Simulation summary

amorphous InGaZnO4, O atom (bonded to 2 In and 2 Zn; 2.67 Å from the defect) at interstitial H (charge +1; as a hydroxyl; nearest metals Ga at 2.4 Å, Zn at 2.5 Å, Zn at 2.7 Å, Zn at 2.8 Å and Ga at 3.0 Å) by LAK on r²SCAN geometries (remark: such values missed their lab check; a learned potential made the glass) → ¹⁷O quadrupolar coupling constant C_Q -2.77 MHz
amorphous InGaZnO_x (In/Ga/Zn molar ratio 4/2/3), O atom (bonded to 1 In, 2 Ga and 1 Zn; 3.03 Å from the defect) at interstitial H (charge +1; as a hydroxyl; nearest metals Zn at 2.5 Å, Zn at 2.5 Å, In at 2.5 Å, Ga at 2.8 Å and Ga at 2.8 Å) by LAK on r²SCAN geometries (remark: such values missed their lab check; a learned potential made the glass) → ¹⁷O quadrupolar coupling constant C_Q 2.53 MHz
amorphous InGaZnO_x (In/Ga/Zn molar ratio 4/1/1), O atom (bonded to 3 In at 2.05 to 2.15 Å), defect-free, quenched sample 4 by r²SCAN (remark: such values missed their lab check; a learned potential made the glass; the sign means little, as η is near 1) → ¹⁷O quadrupolar coupling constant C_Q 5.43 MHz, quadrupolar asymmetry 0.96
a-InZnO (In:Zn = 5:1), O atom (bonded to 2 In and 1 Zn at 1.93 to 2.03 Å), defect-free, quenched sample 1 by r²SCAN (remark: such values missed their lab check; a learned potential made the glass) → ¹⁷O quadrupolar coupling constant C_Q 5.30 MHz, quadrupolar asymmetry 0.46
amorphous In-Ga-Zn oxide (In:Ga:Zn = 2:1:1), O atom (bonded to 2 In and 2 Zn; 3.32 Å from the defect) at interstitial H (charge -1; as a hydroxyl; nearest metals Ga at 2.3 Å, Zn at 2.5 Å, In at 2.7 Å, In at 2.8 Å and Zn at 2.8 Å) by r²SCAN (remark: such values missed their lab check; a learned potential made the glass; it may ionize in a larger cell; metals trap two of the electrons, and in HSE06 such forms are almost never as stable as charge +1; includes a lasting rearrangement of the glass; the sign means little, as η is near 1) → ¹⁷O quadrupolar coupling constant C_Q 1.50 MHz, quadrupolar asymmetry 0.93
a-InZnO (In:Zn = 1:3), O atom (bonded to 1 In and 3 Zn; 3.13 Å from the defect) at an O vacancy (charge 0; the missing O was bonded to 2 In and 2 Zn; nearest metals In at 1.4 Å, Zn at 2.1 Å, In at 2.7 Å, Zn at 3.2 Å and Zn at 3.3 Å) by HSE06 on r²SCAN geometries (remark: such values missed their lab check; a learned potential made the glass; includes a lasting rearrangement of the glass) → ¹⁷O quadrupolar coupling constant C_Q 2.60 MHz
a-InGaO (In:Ga = 1:2), O atom (bonded to 3 Ga; 3.72 Å from the defect) at an O vacancy holding two H (charge 0; as two H on metals; the missing O was bonded to 1 In and 2 Ga; nearest metals Ga at 1.9 Å, In at 2.4 Å, In at 3.1 Å, Ga at 3.3 Å and Ga at 3.4 Å) by HSE06 on r²SCAN geometries (remark: such values missed their lab check; a learned potential made the glass; includes a lasting rearrangement of the glass) → ¹⁷O quadrupolar coupling constant C_Q 4.58 MHz
amorphous In-Ga-Zn oxide (In:Ga:Zn = 1:1:4), O atom (bonded to 1 In, 1 Ga and 2 Zn; 3.96 Å from the defect) at interstitial H (charge +1; as a hydroxyl; nearest metals Zn at 2.5 Å, Zn at 2.5 Å, In at 2.6 Å, Zn at 2.7 Å and In at 2.7 Å) by r²SCAN (remark: such values missed their lab check; a learned potential made the glass; includes a lasting rearrangement of the glass) → ¹⁷O quadrupolar coupling constant C_Q 3.74 MHz, quadrupolar asymmetry 0.46